First-principles data

Formula	Symmetry	System	Functional	Remark	Result
O-vacancy defect in an a-Sn-Zn-O film composition of Sn:Zn = 1:1 (atomic)	-	mean over sites	HSE06	a learned potential made the glass; not checked against measurements; the RPA puts such levels lower in energy; some of its traps are shallow in r2SCAN, and may ionise in a larger cell	Ec − ε(2+/0) 0.01 eV; energy separation EC − ET for the +2/0 transition, each charge state having made any downhill hop -0.24 eV; +2/0 transition level below the conduction band, with both charges kept at one site 0.16 eV
Si	Fd-3m	Al on Si's site at the 90° Shockley partial, Burgers vector 1/6⟨112⟩, line along ⟨110⟩, glide plane (111), core structure: glide set, with the single-period reconstruction, one defect per 15.4 Å of line	r2SCAN	-	dNN(Al) at the dislocation core, q = -1 2.43 Å; q_Löwdin(Al) at the dislocation core, defect charge q = -1 0.04 e; separation between the most favourable binding site and the centre of the dislocation core in charge state -1 3.5 Å; excess Voronoi volume, in the undecorated dislocation core, of the lowest-energy site for defect charge -1 6.3 %
bixbyite-structure In₂O₃(111) fluorinated to 3.4 F per nm²	-	reaction In(OiPr)2* + F* → In vacancy + InF(OiPr)2(g) at a top In atom (originally bonded to 3 O and 3 F), 1.78 nm² cell	ωB97M-V//r2SCAN+rVV10	not checked against measurements	energy change on desorption of the etch product 7.46 eV
cubic elemental iron	Im3̄m	in shear on (110) along [001], other stresses relaxed	RPBE	not checked against measurements; functionals differ widely for this metal; in PBEsol an instability sets in before the peak	engineering shear strain γm corresponding to the stress maximum 28 %